First-principles data

crystal, symmetry, case, method, remark, substitutional energy [eV]
ZrTiN2, P4mm, "S substituting for N (site 3 of 6), 1 in 24", HSE, doubtful: it includes the strain energy of another functional's geometry, 3.4
Ba2CaSnSe4, P2/m, "Bi_Sn center, 1 out of 4", HSE, doubtful: it includes the strain energy of another functional's geometry, 1.2
Ag2CdSiSe3Te, Cm, "Ga_Cd center, 1 out of 4", HSE, doubtful: it includes the strain energy of another functional's geometry, 1.1
fluorite-type PtAl2, Fm-3m, "W_Pt center, 1 out of 8", GGA-PBEsol, -, 5.0
chalcopyrite CdGeP2, I-42d, "Fe_Cd center, 1 out of 8", MACE-MPA-0 (machine-learned potential), -, 0.8
LaRh2GaGe, I4mm, "Si_Ga center, 1 out of 5", r²SCAN, -, -0.6
AuSb, R-3m, "Bi_Sb center, 1 out of 14", GAM, doubtful: it includes the strain energy of another functional's geometry, -0.1
SmAg2Si2, Fmmm, "Sc substituting for Sm, 1 in 6", GGA-PBEsol, -, 0.8
La4PtSeS2, P2/m, "N substituting for S (site 1 of 2), 1 in 8", GGA-PBEsol, -, 2.1
Ta3Mo5C4N4, Cm, "P_C center (site 3 of 3), 1 out of 8", GGA-PBEsol, -, 1.0
Ag3Al, C2/c, "Pd_Ag center (next to 8 Ag and 4 Al), 1 out of 24", GGA-PBEsol, -, -0.9
Ru2RhCoAl4, R3m, "Ni_Ru center (8-fold site), 1 out of 8", GGA-PBEsol, -, -0.3
Hf6PdIn2, P-62m, "Cd_In center, 1 out of 6", r²SCAN, -, 0.8
Pb4CdSe2Te3, Cm, "P_Se center (next to 3 Cd and 3 Pb), 1 out of 6", HSE, doubtful: it includes the strain energy of another functional's geometry, 2.1
Ta5GaSi2, Fmmm, "Sn substituting for Ga, 1 in 4", HSE, doubtful: it includes the strain energy of another functional's geometry, 1.1
ilmenite-type ZnGeO3, -, "Co_Ge center, 1 out of 8", GAM, -, 3.9
Ta4NiAl, P4/mcc, "Ge substituting for Al, 1 in 4", PET-OMAD-S (machine-learned potential), -, -1.0
Sc3GaAl2N6, P3m1, "P_N center (site 6 of 6), 1 out of 18", DFT-LDA, doubtful: it includes the strain energy of another functional's geometry, 2.2
IrPt2Al3, Fmmm, "Zn_Al center (next to 4 Al, 2 Ir and 6 Pt), 1 out of 12", rev-vdW-DF2, doubtful: it includes the strain energy of another functional's geometry, 0.8
Fe6SnSi, P4/mmm, "Ge substituting for Sn, 1 in 4", OFR2, doubtful: it includes the strain energy of another functional's geometry, -0.7
Ca3Gd4O9, R3, "Bi_Ca center (site 3 of 3), 1 out of 6", SevenNet-l3i5 (machine-learned potential), -, 4.5
Mn2CoAl, F-43m, "W_Mn center (next to 4 Co and 4 Mn), 1 out of 16", GGA-PBEsol, doubtful, 0.2
La2IrPt3Ga4, C222, "Si_Ga center (site 3 of 3), 1 out of 12", r²SCAN, -, -0.7
Bi3AsS6, Cmc21, "Sb substituting for S (next to 1 As and 3 Bi), 1 in 24", r²SCAN, -, 1.7
SrCoGa5, P4/mmm, "Ba_Sr center, 1 out of 4", HSE, -, 0.8
MoCr4Pt, F-43m, "Mn_Cr center, 1 out of 16", HSE, doubtful: the cell isn't fully relaxed, 0.5
CsSiP2O7F, P2_1, "Sn_P center (site 2 of 2), 1 out of 8", r2SCAN+D3(BJ), -, 6.7
Ca2CoNi3As4, C222, "Fe substituting for Ni (4-fold site), 1 in 9", MACE-MPA-0 (machine-learned potential), -, 0.4
HfCoIn5, P4/mmm, "Al_In center (12-fold site), 1 out of 20", rev-vdW-DF2, doubtful: it includes the strain energy of another functional's geometry, -0.2
MgScRhZn, F-43m, "Pt_Rh center, 1 out of 8", DFT-LDA, doubtful: it includes the strain energy of another functional's geometry, -0.9
MgAl2TiO6, R3, "H_O center (site 1 of 2), 1 out of 24", r2SCAN+D3(BJ), -, 5.7
TiNi7, Fm-3m, "Mn_Ti center, 1 out of 4", GGA-PBEsol, -, 1.4